We ran HSE on interstitial F next to interstitial H in monoclinic ZrO2 in P21/c (charge -1, spin 1/2, about C1 symmetry, nucleus: Zr with 7 O at 2.11 to 2.30 Å and 1 H at 2.43 Å, with the most spin) (remark: this charge is never the stable one) and found that its atomic spin population (Voronoi partitioning) is 0.397 electrons, its s-orbital spin population in the atom's PAW sphere is 0.030 electrons, its local p-channel spin population (PAW-sphere projection) is -0.001 electrons, its integrated d spin density inside the atomic PAW sphere is 0.297 electrons and its N_f↑ − N_f↓ in the atom's PAW sphere is 0.001 electrons.
We ran rev-vdW-DF2 on In_Ru in Ru(101̄0) (site depth 0.7 Å) (In relaxes off the site) and found that its z(In) − z(top atoms of clean surface) is 0.61 Å, its In offset from the lattice site is 1.30 Å, its distance from the indium atom to its nearest ruthenium neighbor is 2.70 Å, its Bader charge on In is 0.37 e and its max. host atom displacement is 0.10 Å.